{"compound": "gaseous BMe2(SiMe3)⁺", "system": "doublet, cation of: dimethyl(trimethylsilyl)borane", "method": "ωB97X-D3(BJ)", "q_Hirshfeld(B) [e]": 0.27, "Hirshfeld charge q(CH3) of each methyl ligand [e]": 0.10, "Hirshfeld charge on the SiMe3 ligand [e]": 0.54, "Hirshfeld ρs(B)": 0.34, "Hirshfeld spin population on each methyl ligand": 0.11, "Hirshfeld spin population of the SiMe3 ligand": 0.45}
{"compound": "gaseous BCl2(NC4H8)", "system": "name: dichloro(pyrrolidino)borane", "method": "ωB97X-D3(BJ)", "q_Hirshfeld(B) [e]": 0.15, "Hirshfeld charge per Cl atom [e]": -0.10, "Hirshfeld charge on the pyrrolidino ligand [e]": 0.05}
{"compound": "gaseous BBr3(NHMe2)⁺", "system": "doublet, cation of: tribromo(dimethylamine)boron", "method": "ωB97X-D3(BJ)", "q_Hirshfeld(B) [e]": 0.08, "least positive Hirshfeld partial charge among the bromine atoms [e]": 0.00, "Hirshfeld charge of the most positive bromine atom [e]": 0.18, "net Hirshfeld charge on the coordinated Me₂NH [e]": 0.56, "Hirshfeld ρs(B)": 0.02, "lowest Hirshfeld spin population among the bromine atoms": 0.00}